First-principles data

Experimentally, NbOCl3 (P42/mnm) has a density of 3.05 g/cm³. With r2SCAN+rVV10, we obtain for NbOCl3 in P-421m, #113 a calculated density of 3.14 g/cc, a signed distance to the hull of all other phases (positive above) of -20 meV per atom and a cohesive energy of 4.69 eV/atom.

With r2SCAN+rVV10, we obtain for Cs2LiScCl6 in P-3m1, #164 a calculated density of 3.22 g/cc, a signed distance to the hull of all other phases (positive above) of 6 meV per atom and a cohesive energy of 3.99 eV/atom.

With r2SCAN+rVV10, we obtain for AuSb2Te4 in R3m a calculated density of 7.58 g/cc, a cohesive energy of 2.81 eV/atom and a total DOS at the Fermi energy of 0.437 per eV per atom.

Calculations on NiSi3As in P-3m1, #164 with r²SCAN yield a calculated density of 4.14 g/cc, a signed distance to the hull of all other phases (positive above) of 22 meV per atom, a cohesive energy of 4.54 eV/atom and a total DOS at the Fermi energy of 0.13 per eV per atom.

In the lab, ThC (Fm-3m) shows a density of 10.67 g/cm³ (NaCl type, X-ray density) and a cohesive energy of 7.35 eV per atom (cubic, atomization energy from thermochemical data at 298 K). With r2SCAN+rVV10, we obtain for rock-salt ThC in Fm-3m a calculated density of 10.60 g/cc, a signed distance to the hull of all other phases (positive above) of -5 meV per atom, a cohesive energy of 7.46 eV/atom and a total DOS at the Fermi energy of 0.41 per eV per atom.

With r2SCAN+rVV10, we obtain for Sc2NbSb2 in P4/nmm, #129 a calculated density of 6.23 g/cc, a cohesive energy of 4.99 eV/atom and a total DOS at the Fermi energy of 0.664 per eV per atom.

With r²SCAN, we obtain for Ca3Pb2Bi2O12 in R-3, #148 a calculated density of 6.96 g/cc, a signed distance to the hull of all other phases (positive above) of 17 meV per atom and a cohesive energy of 4.39 eV/atom.

Calculations on Hf3Mo2C4 in C2/m, #12 with PBEsol yield a calculated density of 11.46 g/cc and a total DOS at the Fermi energy of 0.40 per eV per atom.

Calculations on CuZn3Po4 in P-43m, #215 with r2SCAN+rVV10 yield a calculated density of 7.59 g/cc, a signed distance to the hull of all other phases (positive above) of 71 meV per atom, a cohesive energy of 2.51 eV/atom and a total DOS at the Fermi energy of 0.42 per eV per atom.

With r²SCAN, we obtain for Ca3In2O6 in C2, #5 a calculated density of 4.80 g/cc and a cohesive energy of 5.11 eV/atom.

With r2SCAN+rVV10, we obtain for CuFe2S6 in P21212 a calculated density of 4.73 g/cc, a cohesive energy of 4.02 eV/atom and a total DOS at the Fermi energy of 0.182 per eV per atom.

As measured, AlO(OH) (Pnma) has a density of 3.44 g/cm³ (diaspore, single crystal). Calculations on diaspore (AlO(OH)) in Pnma with r2SCAN+rVV10 yield a calculated density of 3.41 g/cc, a signed distance to the hull of all other phases (positive above) of -23 meV per atom and a cohesive energy of 5.49 eV/atom.